Within revTPSS, Ba$_{2}$TlNbO$_{6}$ (C2/m, No. 12) (remark: doubtful: it includes the strain energy of another functional's geometry) is found to have a relative total energy (I4/m phase taken as zero) of 0.10 meV per atom.